Computed values

According to r²SCAN, a Ga atom (bonded to 4 O; to 5 O without the defect; 2.77 Å from the defect) at an O vacancy with one H 4.1 Å away (charge -1; as H on metal; the missing O was bonded to 2 Ga and 1 Zn; the metals nearest to the vacant site are Zn at 1.3 Å, Ga at 1.4 Å, Ga at 2.5 Å, Ga at 3.3 Å and Ga at 3.7 Å) in a-GaZnO (Ga:Zn = 2:1) (remark: such values missed their lab check; a learned potential made the glass; metals trap two of the electrons; includes a lasting rearrangement of the glass) has a ⁷¹Ga C_Q of -30.1 MHz and an EFG asymmetry parameter η of 0.54. At the r²SCAN level, a Ga atom (bonded to 6 O at 1.95 to 2.09 Å) in amorphous Ga2O3 (a-Ga2O3) (undefected host, quenched structure no. 8) (remark: such values missed their lab check; a learned potential made the glass) shows a ⁷¹Ga C_Q of -7.2 MHz and an EFG asymmetry parameter η of 0.87. At the r²SCAN level, a Ga atom (bonded to 4 O at 1.81 to 2.02 Å) in a-GaZnO (Ga:Zn = 5:1) (undefected host, quenched structure no. 8) (remark: such values missed their lab check; a learned potential made the glass) shows a ⁷¹Ga C_Q of 38.9 MHz and an EFG asymmetry parameter η of 0.46. According to LAK on r2SCAN geometries, a Ga atom (neighbours O at 1.90, 1.95, 1.95 and 2.04 Å; H at 1.70 Å; nearest metal Zn at 2.84 Å; 1.7 Å from the defect) at an O vacancy holding one H (charge +1; as H on metal; the missing O was bonded to 1 In, 1 Ga and 1 Zn; nearest metals Ga at 2.1 Å, Zn at 2.1 Å, In at 2.7 Å, Ga at 2.7 Å and Zn at 3.1 Å) in amorphous In-Ga-Zn oxide (In:Ga:Zn = 1:4:1) (remark: such values missed their lab check; a learned potential made the glass) has a ⁷¹Ga C_Q of 12.9 MHz and an EFG asymmetry parameter η of 0.87. At the HSE06 on r2SCAN geometries level, a Ga atom (bonded to 4 O at 1.86 to 1.88 Å) in a-InGaO (In:Ga = 1:5) (undefected host, quenched structure no. 8) (remark: such values missed their lab check; a learned potential made the glass) shows a ⁷¹Ga C_Q of 17.6 MHz. According to HSE06 on r2SCAN geometries, a Ga atom (bonded to 4 O at 1.84 to 1.92 Å) in a-GaZnO (Ga:Zn = 1:1) (undefected host, quenched structure no. 4) (remark: such values missed their lab check; a learned potential made the glass) has a ⁷¹Ga C_Q of 15.6 MHz.